Compound & Case & Method & Remark & E − E_rutile [meV per formula unit] \\
\hline
brookite (TiO2)_8 cell with 1 O missing and 1 Pb occupying Ti positions & lowest-energy configuration found, zero stress & LDA & the same calculation in r2SCAN+rVV10 missed its lab check; the rutile cell is partly reconstructed; these methods wrongly put other TiO2 phases below rutile; the brookite cell's phonons weren't tested & -20.3 \\
Zn/Ta co-substituted anatase TiO2 with 2 Zn and 4 Ta on the Ti sublattice per 12 f.u. & lowest-energy configuration found, zero stress & GGA-PBEsol & the same calculation in r2SCAN+rVV10 missed its lab check; these methods wrongly put other TiO2 phases below rutile & -22.3 \\